First-principles data

Ti5TaC5 (P-1, no. 2), neutral O interstitial defect (O_i), 33-atom simulation cell
functional: DFT-PBEsol
density of states within about 0.4 eV of the Fermi level: 0.321 states/eV per atom

YSc2 (P-3m1), Zr substituting for Y, 1 in 9
functional: DFT-PBEsol
density of states within about 0.4 eV of the Fermi level: 1.633 states/eV per atom

Ni3Al8 (C2/m), neutral Ni vacancy (next to 12 Al), 33-atom cell
functional: DFT-PBEsol
density of states within about 0.4 eV of the Fermi level: 0.468 states/eV per atom

Ni7Cu2 (P-62m, no. 189), neutral vacant Ni site (Va_Ni) (13-fold site), 27-atom simulation cell
functional: DFT-PBEsol
density of states within about 0.4 eV of the Fermi level: 1.484 states/eV per atom
spin polarisation near the Fermi level: -56.76 %
net spin moment of the cell: 10.78 μB
largest spin moment on one atom: 0.695 μB

TaIrCu2Ni2 (Imm2, no. 44)
functional: DFT-PBEsol
density of states within about 0.4 eV of the Fermi level: 0.744 states/eV per atom
highest zone-centre vibration of the computed cell: 427.1 cm⁻¹
energy of mixing from TaIrCu4 and TaIrNi4 in the F-43m structure: 17.73 meV/atom

Ti4NbNi3Ge4 (Pm, no. 6), Cu at the Ni position (Cu_Ni) (3-fold site), 1 out of 6
functional: vdW-DF-cx
density of states within about 0.4 eV of the Fermi level: 0.698 states/eV per atom

InBi (P4/nmm)
functional: DFT (r2SCAN)
density of states within about 0.4 eV of the Fermi level: 0.312 states/eV per atom

SrPdPO5 (C2/c, no. 15), neutral Li interstitial defect (Li_i), 32-atom simulation cell
functional: DFT (r2SCAN)
density of states within about 0.4 eV of the Fermi level: 0.197 states/eV per atom

YCoSb2 (P4/nmm, no. 129)
functional: DFT (r2SCAN)
density of states within about 0.4 eV of the Fermi level: 0.502 states/eV per atom
spin polarisation near the Fermi level: -15.89 %
largest spin moment on one atom: 1.164 μB

Sr8PtBi5 (I-4, no. 82), neutral native Sr interstitial (Sr_i), 28-atom simulation cell
functional: DFT-PBEsol
density of states within about 0.4 eV of the Fermi level: 0.118 states/eV per atom

Ta3NiS6 (P6322)
functional: hybrid DFT (HSE06)
density of states within about 0.4 eV of the Fermi level: 0.244 states/eV per atom
spin polarisation near the Fermi level: 22.05 %
largest spin moment on one atom: 1.449 μB

CsCl-type TiRu
functional: GAM
density of states within about 0.4 eV of the Fermi level: 0.280 states/eV per atom